amorphous-phase InGaZnO4, Ga atom (with a share of the trapped electrons; neighbours O at 1.88, 1.89 and 1.91 Å; nearest metal In at 2.79 Å; 3.29 Å from the defect) at interstitial H (charge -1; as a hydroxyl; nearest metals Ga at 2.6 Å, Zn at 2.6 Å, Zn at 2.8 Å, In at 2.9 Å and In at 3.1 Å); DFT-r2SCAN (remark: a learned potential made the glass; metals trap two of the electrons, and in HSE06 such forms are almost never as stable as charge +1); gain of s electrons in the atom's sphere (relative to the same atom without the defect) 0.10
amorphous In-Ga-Zn oxide (In:Ga:Zn = 2:1:3), In atom (with a share of the trapped electrons; neighbours O at 2.08, 2.21, 2.26, 2.28 and 2.37 Å; nearest metal Ga at 2.80 Å; 1.86 Å from the defect) at an O vacancy (charge 0; the missing O was bonded to 1 In, 1 Ga and 2 Zn; nearest metals Ga at 1.7 Å, In at 1.9 Å, Zn at 2.0 Å, Zn at 2.6 Å and Ga at 2.8 Å); DFT-r2SCAN (remark: a learned potential made the glass; it may ionize in a larger cell); gain of s electrons in the atom's sphere (relative to the same atom without the defect) 0.07
indium zinc oxide (amorphous, 1 In per 1 Zn), Zn atom (with a share of the trapped electrons; neighbours O at 2.00, 2.03 and 2.24 Å; nearest metal Zn at 2.64 Å; 1.71 Å from the defect) at an O vacancy (charge 0; the missing O was bonded to 1 In and 3 Zn; nearest metals Zn at 1.5 Å, Zn at 1.7 Å, Zn at 1.7 Å, Zn at 2.7 Å and In at 3.0 Å); DFT-r2SCAN (remark: a learned potential made the glass; it may ionize in a larger cell; includes a lasting rearrangement of the glass); gain of s electrons in the atom's sphere (relative to the same atom without the defect) 0.06
amorphous phase of In-Ga-Zn-O with 5:1:6 cation stoichiometry, In atom (with a share of the trapped electrons; neighbours O at 2.18, 2.19 and 2.21 Å; nearest metal Zn at 2.62 Å; 5.62 Å from the defect) at interstitial H (charge -1; as a hydroxyl; nearest metals Zn at 2.3 Å, Zn at 2.3 Å, Zn at 2.5 Å, In at 2.6 Å and Ga at 2.7 Å); DFT-r2SCAN (remark: a learned potential made the glass; it may ionize in a larger cell; metals trap two of the electrons, and in HSE06 such forms are almost never as stable as charge +1; includes a lasting rearrangement of the glass); gain of s electrons in the atom's sphere (relative to the same atom without the defect) 0.22